r²SCAN predicts that the monoclinic Ga7Al24CrN32 (021) surface (#8) (remark: may be polar) has a surface energy of 2.84 J/m².
r2SCAN+rVV10 predicts that the rhombohedral Cs4CaI6 (12-32) surface (#167) has a surface energy of 0.22 J/m².
r2SCAN+rVV10 predicts that the (111) surface of LaCuSe2 (P21/c) has a surface energy of 0.68 J/m².
r2SCAN+rVV10 gives the monoclinic LuSb15Br48 (20-1) surface (#8) a surface energy of 0.14 J/m².
GGA-PBEsol predicts that the tetragonal CePt2Be2N (112) surface (#139) has a surface energy of 1.61 J/m².
r²SCAN gives the bismuth iridate pyrochlore (110) surface a surface energy of 1.28 J/m².
r²SCAN predicts that the hexagonal Ta2Mn3Ir (10-12) surface (#194) has a surface energy of 2.77 J/m².
r²SCAN predicts that the rhombohedral Ta2Be17 (0001) surface (#166) has a surface energy of 2.56 J/m².
r²SCAN gives the elpasolite Rb2NaYF6 (110) surface a surface energy of 0.40 J/m².
r2SCAN+rVV10 predicts that the trigonal Ra5Nb4O15 (10-10) surface (#164) has a surface energy of 1.04 J/m².
r²SCAN predicts that the orthorhombic TbY2Pd (110) surface (#62) has a surface energy of 1.13 J/m².
r2SCAN+rVV10 gives the rhombohedral BiAsSe3 (0001) surface (#160) a surface energy of 0.16 J/m².
r2SCAN+rVV10 predicts that the trigonal MnZrI6 (2-1-16) surface (#163) has a surface energy of 0.19 J/m².
r2SCAN+rVV10 predicts that the (101) surface of AgSn2Sb3 (Cc) has a surface energy of 0.56 J/m².
r²SCAN predicts that the tetragonal scandium disilicide (105) surface (#141) has a surface energy of 0.50 J/m².
r²SCAN gives the (100) surface of Zr6ZnIn5 (Cmmm) a surface energy of 1.36 J/m².
r2SCAN+rVV10 gives the (101) surface of Ge5Se7 (C2/m) a surface energy of 0.29 J/m².
GGA-PBEsol predicts that the (021) surface of ZrSi2 (Cmcm) has a surface energy of 1.65 J/m².
r²SCAN predicts that the C15 ZrCo2 (111) surface (#227) has a surface energy of 2.50 J/m².
r²SCAN gives the (001) surface of La5Sn4 (Pnma) (remark: perhaps lowered by a distortion) a surface energy of 0.84 J/m².
r2SCAN+rVV10 predicts that the hexagonal MgAl5 (20-21) surface (#191) (remark: perhaps lowered by a distortion) has a surface energy of 0.80 J/m².
r2SCAN+U gives the triclinic Zn5O2(AsO4)2 (110) surface (#2) a surface energy of 0.62 J/m².
GGA-PBEsol predicts that the (10-11) surface of ZrIrSn (P-62m) has a surface energy of 1.59 J/m².
r²SCAN predicts that the orthorhombic GdMg2Cu (001) surface (#63) has a surface energy of 1.11 J/m².
r²SCAN gives the orthorhombic Ce3Zr5O16 (130) surface (#21) a surface energy of 1.34 J/m².
r²SCAN gives the (001) surface of KNaPrNbO5 (P4/nmm) (another cut) (remark: may be polar) a surface energy of 1.40 J/m².
r²SCAN predicts that the rhombohedral perovskite lanthanum gallium oxide (11-20) surface has a surface energy of 1.19 J/m².
GGA-PBEsol gives the (101) surface of Zr3Zn (I4/mmm) a surface energy of 1.90 J/m².
r²SCAN predicts that the tetragonal Hf2Pd2In (211) surface (#127) has a surface energy of 1.68 J/m².
r²SCAN gives the (111) surface of Sm2C2Te (C2/m) a surface energy of 0.57 J/m².
r²SCAN gives the orthorhombic NbPdB (210) surface (#62) a surface energy of 2.29 J/m².
r²SCAN gives the rhombohedral LaGd2Ni9 (01-15) surface (#166) a surface energy of 1.66 J/m².